crystal  space group  theory  ρ [g cm⁻³]  signed distance to the hull of all other phases (positive above) [meV per atom]  energy of cohesion [eV/atom]
Mg3Ni2O6  C2, No. 5  DFT-r2SCAN  4.52  79  4.92
Al2Ga6S9  P3m1, No. 156  r2SCAN+rVV10  3.53  12  4.05